Computed values

## CaGa<sub>2</sub>Sb<sub>2</sub>O<sub>7</sub> (R32)
HSE06 results
calculated smallest valence-to-conduction band separation at the same k-point: 4.53 eV
calculated E<sub>g</sub>^SOC: 4.25 eV

## hexagonal AuSn(10-10) contact on rhombohedral LaCuO<sub>2</sub>(11-20)
r²SCAN+rVV10 with HSE06 band edges results
remark: this method failed a lab check: a barrier's change between two metals on one substrate
n-type SBH: 1.92 eV
p-type SBH: 1.89 eV